Calculated properties

TiTaGe2Si2 (space group F222, No. 22) (under +1.5% shear between [010] and [001]) was studied in PBE, where its N(E) within ~0.2 eV of E_F equals 0.289 states/eV per atom, its E(ε) − E(0) equals 0.864 meV atom⁻¹ and its tangential stress equals 1.207 GPa.

RuPtNiSi6 (space group P3m1, No. 156) was studied in r2SCAN+rVV10, where its N(E) within ~0.2 eV of E_F equals 0.238 states/eV per atom.

Within vdW-DF-C09, Ta2WMo2C5 (space group P3m1, No. 156) is found to have a N(E) within ~0.2 eV of E_F of 0.403 states/eV per atom.

Within LAK, MgCu2 (space group Fd-3m, No. 227) (under an applied pressure of 10 GPa) is found to have a N(E) within ~0.2 eV of E_F of 0.406 states/eV per atom.

LuIn2Ga (space group P4/mmm, No. 123) was studied in revTPSS, where its N(E) within ~0.2 eV of E_F equals 0.406 states/eV per atom and its mean Fermi speed equals 7.359 10⁵ m/s.

EuIn2Si2 (space group P4mm, No. 99) was studied in PBEsol (remark: doubtful), where its N(E) within ~0.2 eV of E_F equals 0.467 states/eV per atom and its spin polarisation in the vicinity of the Fermi level equals 54.15 %.

AuCu3Sn4 (space group C2/m, No. 12) (-0.75% (001) biaxial strain) was studied in PBE, where its N(E) within ~0.2 eV of E_F equals 0.310 states/eV per atom, its E(ε) − E(0) equals 0.955 meV atom⁻¹ and its mean biaxial stress (tension positive) equals -0.989 GPa.

BiRuAl2O6 (space group R3, No. 146) was studied in PBEsol, where its N(E) within ~0.2 eV of E_F equals 0.429 states/eV per atom, its spin polarisation in the vicinity of the Fermi level equals -92.12 % and its largest single-site spin moment (m_max) equals 0.736 Bohr magnetons.

PdZnAl4 (space group I422, No. 97) (-1.2% (100) biaxial strain) was studied in AM05, where its N(E) within ~0.2 eV of E_F equals 0.354 states/eV per atom.

WPb2 (space group P6422, No. 181) was studied in PBE, where its N(E) within ~0.2 eV of E_F equals 0.677 states/eV per atom.

Within PBEsol, NbC (space group P-6m2, No. 187) (constrained to the NbN lattice) is found to have a N(E) within ~0.2 eV of E_F of 0.740 states/eV per atom and a mean Fermi speed of 4.015 10⁵ m/s.

epsilon-Cu3Sn (space group Pmmn, No. 59) (-2.4% (001) biaxial strain) was studied in LDA, where its N(E) within ~0.2 eV of E_F equals 0.252 states/eV per atom, its E(ε) − E(0) equals 9.276 meV atom⁻¹ and its mean biaxial stress (tension positive) equals -4.750 GPa.